Simulation summary

Task: estimate the r2SCAN+rVV10 result for Cs2UO4 in I4/mmm.
Answer: volume per atom 20.2 Å³ per atom

Q: What does r2SCAN+rVV10 give for a neutral Ag-site vacancy (V_{Ag}) in RaAg2GeS4 in I-42m?
A: The vacancy-induced Δμ_tot is 0.00 μ_B.

Q: What does r²SCAN give for Li6HfZr2N6 in P-31m?
A: The shear modulus of elasticity is 124 GPa and the modulus of elasticity is 289 GPa.

Task: estimate the r2SCAN+U result for the (101) facet of SrV10O15 in Cmce.
Answer: ΔE_ads(NH3) at a metal/metalloid cation site -1.52 eV